r²SCAN predicts that In<sub>6</sub>AsO<sub>12</sub> [R-3, rhombohedral] has a ratio of bulk to shear moduli (K/G) of 2.36, a v<sub>l</sub> of 5.32 km s⁻¹, a shear wave velocity of 2.77 km s⁻¹, an average elastic wave velocity v<sub>m</sub> of 3.10 km s⁻¹, a T<sub>Debye</sub> of 404 K and a lower limit of lattice thermal conductivity of 1.2 W/(m·K).
r²SCAN predicts that Ti<sub>9</sub>C<sub>2</sub>N<sub>4</sub> [P-3c1, trigonal] (remark: metallic, and in good metals electrons carry most of the heat) has a ratio of bulk to shear moduli (K/G) of 1.88, a v<sub>l</sub> of 8.90 km s⁻¹, a shear wave velocity of 4.96 km s⁻¹, an average elastic wave velocity v<sub>m</sub> of 5.53 km s⁻¹, a T<sub>Debye</sub> of 731 K and a lower limit of lattice thermal conductivity of 2.1 W/(m·K).
r2SCAN+rVV10 predicts that ordered W<sub>0.5</sub>Mo<sub>0.5</sub>SeS [P-6m2, hexagonal] has a ratio of bulk to shear moduli (K/G) of 1.42, a v<sub>l</sub> of 3.86 km s⁻¹, a shear wave velocity of 2.33 km s⁻¹, an average elastic wave velocity v<sub>m</sub> of 2.57 km s⁻¹, a T<sub>Debye</sub> of 285 K and a lower limit of lattice thermal conductivity of 0.66 W/(m·K).
r²SCAN gives ScCrRh<sub>4</sub>Ga<sub>2</sub> intermetallic [P4/mmm, tetragonal] (remark: metallic, and in good metals electrons carry most of the heat) a ratio of bulk to shear moduli (K/G) of 2.33, a v<sub>l</sub> of 5.65 km s⁻¹, a shear wave velocity of 2.95 km s⁻¹, an average elastic wave velocity v<sub>m</sub> of 3.31 km s⁻¹, a T<sub>Debye</sub> of 406 K and a lower limit of lattice thermal conductivity of 1.1 W/(m·K).